penetration of atomic hydrogen into the aluminum-terminated (100) surface of RuAl, the most weakly bound atom of an adsorbed layer of 9.8 H atoms/nm² (7 per cell), with the others left on the surface, from its most stable site up to 2.15 Å deep to that 2.15 to 4.3 Å deep by BEEF-vdW on rescaled rev-vdW-DF2 geometries (remark: not checked against measurements; not the effective barrier, as the route passes a lower minimum that would trap the atom) => saddle-point energy relative to the initial site, ZPE not included 0.20 eV
H migration toward the interior of NiSi at its Ni/Si-terminated (010) facet, axes b < a < c, the most weakly bound atom of an adsorbed layer of 10.4 H atoms/nm² (6 per cell), with the others left on the surface, from its most stable site up to 2.15 Å deep to that 2.15 to 4.3 Å deep by rev-vdW-DF2 (remark: not checked against measurements; not the effective barrier, as the route passes a lower minimum that would trap the atom) => saddle-point energy relative to the initial site, ZPE not included 0.28 eV